crystal, space group, case, method, remark, electron affinity [eV], experimental value
AsBiHg (11-20) surface, No. 160, thickness t = 6.0 Å, GGA-PBEsol, -, 4.35, -
CrLuO4 (110) surface, No. 141, thickness t = 4.9 Å, HSE, -, 4.66, -
PbSeTeZn, No. 156, "two-dimensional crystal, 1L", r2SCAN+D3(BJ), doubtful, 4.23, -
F8NiY2 (110) surface, No. 12, thickness t = 16.5 Å, r2SCAN+rVV10, -, 2.16, -
Cu2GeSe2Te (100) surface, No. 44, thickness t = 8.1 Å, mBEEF, -, 5.09, -
MgCd2Se3, P-3m1, "(10-10) surface, 6.8 Å film", r²SCAN, -, 3.71, -
Ga5InSSe5, No. 8, "two-dimensional crystal, 1L", HSE06+D3, doubtful, 3.48, -
hafnium disulfide, -, "tellurium on the sulfur site (Te_{S}) in a sheet, sublattice concentration 1/24", MGGAC, -, 5.18, -
F6Mg2Sr (11-20) surface, No. 162, thickness t = 7.9 Å, HSEsol, -, 1.82, -
BeHgS2 (110) surface, No. 122, thickness t = 3.8 Å, HSE, -, 3.51, -
CdK2S4Sn (001) surface, No. 121, thickness t = 6.7 Å, optB88-vdW, -, 5.65, -
HgMg2Te4Zn (11-20) surface, No. 156, thickness t = 11.2 Å, AM05, -, 3.49, -
B-tantalum pentoxide (001) surface, -, thickness t = 5.4 Å, HSE, -, 4.40, Ta2O5 (phase not stated): electron affinity = 3.2 eV
AsClTe, -, two-dimensional crystal, DFT-LDA, doubtful, 3.93, -
Rb4KF5, I4/m, "(001) surface, 11.1 Å film", GGA-PBEsol, -, 0.69, -
InS3Sb, No. 12, "two-dimensional crystal, 1L", TASK, -, 4.10, -
Pb4SSe4Sn (100) surface, No. 87, thickness t = 19.1 Å, HSE, -, 3.50, -
AuBr4Cs5 (110) surface, No. 139, thickness t = 14.4 Å, GGA-PBEsol, -, 1.82, -
KLiMgO2 (100) surface, No. 12, thickness t = 9.3 Å, HSE, -, 1.26, -
YHSe2, -, "neutral Y vacancy in a sheet, 32-atom cell", TASK, doubtful, 5.09, -
AuBaSbSe3 (010) surface, No. 11, thickness t = 6.1 Å, r2SCAN+SOC, -, 3.66, -
Cd4STe4Zn (100) surface, No. 44, thickness t = 8.9 Å, GGA-PBEsol, "doubtful: the cells may differ in a second way, such as a distortion that only some of them made, so their differences needn't come from the stated change", 3.97, -
Ge5Si, P21/m, "(001) surface, 9.7 Å film, hydrogen-capped", HSE, -, 3.46, -
In2Sb4SnZn (100) surface, No. 121, thickness t = 16.0 Å, HSE, -, 4.41, -